ordered Cs0.5Na0.5GaH4 (space group No. 148) by r2SCAN -> Cs RMS displacement per axis at 0 K 0.055 angstrom, Na RMS displacement per axis at 0 K 0.084 angstrom, Ga RMS displacement per axis at 0 K 0.061 angstrom, H RMS displacement per axis at 0 K 0.172 angstrom
AgMgIrF6 (space group P-31c), at 300 K by r2SCAN -> v_median of heat carriers along the axis of largest κ 1.3 km/s, median lifetime of heat-carrying phonons along the direction of highest thermal conductivity 5.4 ps
Pt2In3 (space group No. 164) by PBEsol + spin-orbit coupling -> ρ(300 K) 11 uOhm cm
Hf2Ru3Sb2 (space group No. 160) by r²SCAN + spin-orbit coupling (remark: The undoped crystal's own electrons and holes change the coefficient by 10 μV/K or more up to 10¹⁸ per cm³ at 600 K and up to 10¹⁹ at 900 K, and the second set's often at heavier doping and lower temperature too. Those values hang on the gap, and on giving electrons and holes the same relaxation time. HSE06 gives these bands a gap of 1.05 eV) -> intrinsic conductivity per unit relaxation time (σ/τ) at T = 600 K 0.034 ×10¹⁸ per Ω m s, intrinsic conductivity per unit relaxation time (σ/τ) at T = 900 K 0.55 ×10¹⁸ per Ω m s
NaLa2OsO6 (space group No. 14), calculated at 600 K by r2SCAN -> phononic part of the thermal conductivity for heat flow along the crystallographic a axis 1.8 W/(m K), lattice thermal conductivity along [010] 1.6 W/(m K), phonon thermal conductivity parallel to c 1.8 W/(m K)
Rb2Sn2O3 (space group No. 166), mobile electrons by r²SCAN + spin-orbit coupling -> Seebeck coefficient at 600 K and a carrier concentration of 1e+18 cm⁻³ -492 μV/K, Seebeck coefficient at 600 K and a carrier concentration of 1e+19 cm⁻³ -301 μV/K, Seebeck coefficient at 600 K and a carrier concentration of 1e+20 cm⁻³ -151 μV/K, Seebeck coefficient at 600 K and a carrier concentration of 1e+21 cm⁻³ -56 μV/K
SrSi6 (space group Cmcm) by r2SCAN -> ωp 4.7 eV, r.m.s. band velocity at the Fermi level 0.79 ×10⁶ m/s, electron–phonon coupling-weighted log-average phonon energy ħω_log 19 meV, coupling-weighted RMS phonon energy 28 meV, λ⟨(ħω)²⟩ 370 meV², λ-weighted median phonon energy 17 meV
Sr3Ti2VO9 (space group No. 12) by r²SCAN+U (remark: has imaginary modes) -> lowest phonon frequency ω_min (imaginary shown as negative) -44 cm-1, upper limit of the phonon spectrum 841 cm-1, highest Γ-point LO phonon wavenumber 831 cm-1